Computed values

tetragonal nickel monoboride(1 1 0) surface (I41/amd), 5.2-Å-thick slab / PBEsol / calculated band gap 0.00 eV; vs measured: bulk NiB (Cmcm): band gap 0 eV (metallic, no gap)
tetragonal Co-Ni-Al compound CoNiAl2 (P4/mmm) / HSE06 / calculated band gap 0.00 eV
monoclinic Ba3Zn4Ge2 (barium zinc germanide) (C2/m), (1 1 0) face, 8.2-Å-thick slab / PBEsol / calculated band gap 0.00 eV
monoclinic C4 Ge3 Si1(0 1 0) surface (Cm), 9.8-Å-thick slab / HSE06 / calculated band gap 0.00 eV
triclinic Zn-In-Ga-Mg compound Zn8InGa3Mg4 (P-1) / HISS / calculated band gap 0.00 eV
CaZnAsH (R-3m), (11-20) surface, 4.1 Å film / HISS / calculated band gap 2.97 eV
orthorhombic Ni-Au-Zn compound Ni2AuZn(1 0 0) surface (Pmmn), 6.4-Å-thick slab / HSE06 / calculated band gap 0.00 eV
rhombohedral Hf3ZrN3 (hafnium zirconium nitride) (R3m) / HSE06 / calculated band gap 0.00 eV